Simulation summary

cubic Laves phase Be2Nb, structure optimized with r2SCAN by DFT-HSE06 -> mean Fermi velocity 4.85 ×10⁵ m/s
NiHf2P in P21/m, r2SCAN-optimized geometry with lattice parameters b < a < c by LAK -> mean Fermi velocity 4.21 ×10⁵ m/s
rock-salt HfC in Fm-3m, r2SCAN structure by r2SCAN+SOC -> mean Fermi velocity 7.16 ×10⁵ m/s
SrHg2 in Imma, r2SCAN structure, axes a < b < c by r2SCAN+SOC -> mean Fermi velocity 6.32 ×10⁵ m/s
YZnGe in P63/mmc, r2SCAN structure by DFT-PBEsol -> mean Fermi velocity 5.63 ×10⁵ m/s
ScPd2Ga in Fm-3m, r2SCAN structure by r2SCAN+SOC (remark: the lattice has imaginary phonons at 295 K in one or more functionals) -> mean Fermi velocity 6.80 ×10⁵ m/s
Hg3Sr in P63/mmc, structure optimized with r2SCAN by LAK -> mean Fermi velocity 7.77 ×10⁵ m/s
CrB4 in Immm, relaxed using the r2SCAN functional, a the shortest axis and c the longest by LAK (remark: the lattice has imaginary phonons at 295 K in one or more functionals) -> mean Fermi velocity 4.94 ×10⁵ m/s
CdPdCa in Pnma, r2SCAN-optimized geometry with lattice parameters b < a < c by DFT-PBEsol -> mean Fermi velocity 6.86 ×10⁵ m/s
Sn6Au4K in Fddd, relaxed using the r2SCAN functional, a the shortest axis and c the longest by LAK -> mean Fermi velocity 7.44 ×10⁵ m/s
GaAu2 in Cmc21, r2SCAN-optimized geometry with lattice parameters a < c < b by DFT-HSE06 -> mean Fermi velocity 9.91 ×10⁵ m/s
Ti2CdC in P63/mmc, r2SCAN structure by DFT-r2SCAN -> mean Fermi velocity 5.08 ×10⁵ m/s